Computed values

Crystal; Case; Functional; Remark; Result
Q³ α-cristobalite SiO₂(101) surface (4.9 SiOH nm⁻²); "band of the Hf-O stretch of OH bonded to Hf (mixed with the bend of OH bonded to Hf; the 3rd highest in wavenumber of 3 such; 2 modes per cell) at the reacting site before the step Hf-O-H* + InMe3 → Hf-O-InMe2* + CH4 (earlier: HfCl4 binds at O-H and loses Cl as HCl, then H2O replaces the grafted group's Cl with OH, releasing HCl (three times)), 1.6 nm² cell"; r2SCAN+rVV10; such values missed their lab check in r2SCAN+rVV10; "harmonic vibrational frequency of the band's lowest mode 536 cm-1; highest harmonic frequency in the band 552 cm-1; vibrational wavenumber (harmonic, probing field normal to the surface) 538 cm-1; ω_harm (E ∥ surface) 546 cm-1"
bare Ir(111); band of the umbrella of CH3 bonded to Si (3 modes per cell) at the reacting site before the step SiMe3* → SiMe2* + Me* (earlier: SiMe3(NMe2) dissociates at its bond to NMe2), 1.0 nm² cell; r2SCAN+rVV10; such values missed their lab check in r2SCAN+rVV10; "harmonic vibrational frequency of the band's lowest mode 1235 cm-1; highest harmonic frequency in the band 1247 cm-1"